Crystal; Symmetry; Case; Theory; Calculated band gap [eV]
CaLaIr₃Rh; No. 166; in the SrCaIr₃Rh lattice; LAK; 0.00
AuCu₂GeTe₄; No. 121; biaxially strained by +3% in the (001) plane; r2SCAN; 0.00